First-principles data

| crystal | system | functional | Si-As Wiberg bond order (bond to the leaving group) | charge of the central Si in Knizia's intrinsic atomic orbital scheme [e] | IAO charge q(As) of the leaving atom [e] | new-bond Si–O Wiberg index |
|---|---|---|---|---|---|---|
| intermediate in the aqueous oxidation of the Si-As bond of SiF3-AsH2 (a cluster model of arsenic-doped silicon) by H2O2 | 3 further explicit waters, etchant at 1 mol/L, multistep oxidation; at this point: adduct | ωB97M-V/SMD//B3LYP-D4 | 0.88 | 1.71 | -0.14 | 0.51 |